Calculated properties

tetragonal lithium hexafluorogermanate (space group P4$_{2}$/mnm, tetragonal) by GGA-PBE -> calculated density 3.41 g/cm3, ΔE vs. competing phases -107 meV/atom, energy of cohesion 4.27 eV atom⁻¹
tetragonal CaYF$_{5}$ (space group P4/mmm, tetragonal) by r²SCAN -> calculated density 4.35 g/cm3, ΔE vs. competing phases 128 meV/atom, energy of cohesion 5.77 eV atom⁻¹
tetragonal Li$_{2}$AgVS$_{4}$ (space group P$\bar{4}$2m, tetragonal) by r²SCAN -> calculated density 2.40 g/cm3, ΔE vs. competing phases -10 meV/atom, energy of cohesion 3.82 eV atom⁻¹
tetragonal RbH$_{2}$I$_{2}$ (space group P$\bar{4}$m2, tetragonal) by r²SCAN -> calculated density 3.68 g/cm3, ΔE vs. competing phases 21 meV/atom, energy of cohesion 2.27 eV atom⁻¹
hexagonal V$_{5}$CoB$_{12}$ (space group P6/mmm, hexagonal) by r²SCAN -> calculated density 5.34 g/cm3, ΔE vs. competing phases 39 meV/atom, energy of cohesion 6.33 eV atom⁻¹, density of states at the Fermi energy 0.33 per eV per atom
rhombohedral BeCN$_{2}$ (space group R$\bar{3}$c, rhombohedral) by r²SCAN -> calculated density 2.07 g/cm3, ΔE vs. competing phases 167 meV/atom, energy of cohesion 5.68 eV atom⁻¹
monoclinic Li$_{3}$Ga$_{2}$H$_{8}$(BH$_{4}$) (space group P2/c, monoclinic) by r²SCAN -> calculated density 1.59 g/cm3, ΔE vs. competing phases 16 meV/atom, energy of cohesion 2.70 eV atom⁻¹
triclinic Li$_{11}$Co$_{6}$O$_{16}$(O$_{2}$) (space group P1, triclinic) by r2SCAN+U -> calculated density 4.17 g/cm3, ΔE vs. competing phases 93 meV/atom
orthorhombic Na$_{3}$AuO$_{2}$ (space group Fmmm, orthorhombic) by r²SCAN -> calculated density 4.60 g/cm3, ΔE vs. competing phases 39 meV/atom, energy of cohesion 3.22 eV atom⁻¹
tetragonal LiCoGeO$_{4}$ (space group P4$_{1}$22, tetragonal) by r2SCAN+U -> calculated density 5.16 g/cm3, ΔE vs. competing phases -44 meV/atom
monoclinic PO$_{2}$Br (space group Cc, monoclinic) by r2SCAN+rVV10 -> calculated density 2.90 g/cm3, energy of cohesion 4.24 eV atom⁻¹
monoclinic Pb$_{2}$CoTeO$_{6}$ (space group C2/m, monoclinic) by r²SCAN -> calculated density 8.99 g/cm3, ΔE vs. competing phases 75 meV/atom, energy of cohesion 4.17 eV atom⁻¹; vs experiment: Pb2CoTeO6 (cubic, Fm-3m): density 8.994 g/cm³ (single crystal, X-ray density from cell)